DFT results

V4Cu5O12 (C2/c) by MACE-MPA-0 (machine-learned potential) (remark: without LO-TO splitting) => top optical phonon 559 cm⁻¹
InCuTiCl6 (P312) by r²SCAN (remark: without LO-TO splitting) => top optical phonon 299 cm⁻¹
Co3As (Pm-3n) by r²SCAN (remark: without LO-TO splitting) => top optical phonon 301 cm⁻¹
Ru2NiSn3 (Cmmm) by HSE (remark: without LO-TO splitting) => top optical phonon 261 cm⁻¹
WNi2 (I4/mmm) by HSE (remark: without LO-TO splitting) => top optical phonon 271 cm⁻¹
LaCr2SiGeC (P4mm) by GGA-PBEsol (remark: without LO-TO splitting) => top optical phonon 536 cm⁻¹
Pd3Al (I4/mmm) by MEAM (force field) (remark: without LO-TO splitting) => top optical phonon 259 cm⁻¹
octafluoronaphthalene (C10F8), external pressure of 0.5 GPa by HSE06+D3(BJ) (remark: without LO-TO splitting) => top optical phonon 1728 cm⁻¹
InAlPSb (P3m1) by BEEF-vdW (remark: without LO-TO splitting) => top optical phonon 393 cm⁻¹
Ti2CoSb (P2_1/m) by PET-OMat-S (machine-learned potential) (remark: without LO-TO splitting) => top optical phonon 280 cm⁻¹
Cu2GaTiS4 (I-4) by MACE-MPA-0 (machine-learned potential) (remark: without LO-TO splitting) => top optical phonon 351 cm⁻¹
CoPdS2 (P-6m2) by MACE-MPA-0 (machine-learned potential) (remark: without LO-TO splitting) => top optical phonon 408 cm⁻¹
Ti2AgAl3 (P6_3/mmc) by PET-OMat-S (machine-learned potential) (remark: without LO-TO splitting) => top optical phonon 490 cm⁻¹
NiAu2Sn4 (R-3m) by GGA-PBEsol (remark: without LO-TO splitting) => top optical phonon 227 cm⁻¹
Y2Cu2Al (Cmmm) by SevenNet-0 (machine-learned potential) (remark: without LO-TO splitting) => top optical phonon 201 cm⁻¹
ZrIr2Pd (P4/mmm) by GGA-PBEsol (remark: without LO-TO splitting) => top optical phonon 217 cm⁻¹